Computed values

## silicon nitride, knocked-on nitrogen atom, beta-Si3N4 lattice, 182 atoms, 0 K, site with 3 Si nearest neighbours and on no triad axis, knock-on direction ca. 3° off one outgoing bond vector, 3° from a direct hit on a bonded atom and 90° from the c axis, extrapolating to pass 0.1 Å from a Si site after 1.7 Å
r2SCAN molecular dynamics results
remark: not checked against measurements
stored energy of the relaxed damage for a recoil energy of 46.9 eV: 10.19 eV
stored energy of the relaxed damage for a recoil energy of 51.4 eV: 10.19 eV

## aluminum nitride in P63mc, No. 186, knocked-on nitrogen atom, wurtzite, PKA bonded to 4 Al, 192-atom supercell at 0 K, recoil direction [0.19 0.81 -1 0.17], 14° from the direction to a bonded neighbor, impact parameter 0.4 Å with the Al atom 1.8 Å ahead
r2SCAN molecular dynamics results
remark: not checked against measurements
stored energy of the relaxed damage for a recoil energy of 61.6 eV: 9.60 eV

## Al2O3, recoiling O atom, corundum structure, bonded to 4 Al, 190-atom cell at 0 K, kicked along [-0.23 1 -0.77 0.51], 55° from pointing at a bonded neighbour, on a line that passes 0.7 Å from the O atom 2.6 Å ahead, one trajectory after a recoil of 39.1 eV
PBEsol on r2SCAN geometries results
remark: not checked against measurements
stored energy of the relaxed damage: 10.63 eV

## silicon carbide in F-43m, No. 216, knocked-on carbon atom, single 24.8 eV recoil event in a 184-atom cell at 0 K, 4-fold Si coordination, launched ~3° from [110] and 33° from the vector to a bonded neighbour, initial line of flight passing 0.2 Å from the C atom 3.1 Å ahead
r2SCAN meta-GGA results
remark: not checked against measurements
stored energy of the relaxed damage: 7.70 eV

## magnesium oxide in Fm-3m, No. 225, knocked-on magnesium atom, 184-atom simulation box at 0 K, 6 bonded O neighbours, knock-on along [0.39 -0.47 -1] at 32° to the direction towards one of them, O atom 1.8 Å forward along the recoil axis and 1.1 Å off it
r2SCAN molecular dynamics results
remark: not checked against measurements
stored energy of the relaxed damage for a recoil energy of 61.6 eV: 9.42 eV

## ordered Si0.5Ge0.5 in F-43m, No. 216, knocked-on silicon atom, E_recoil = 22.6 eV, single run, T = 0 K, N = 144 atoms, CN = 4 (Ge), PKA direction [1 1 0.17], 28° off the PKA→Ge bond vector, impact parameter b = 0.5 Å to Si 3.9 Å ahead
r2SCAN meta-GGA results
remark: not checked against measurements
stored energy of the relaxed damage: 2.96 eV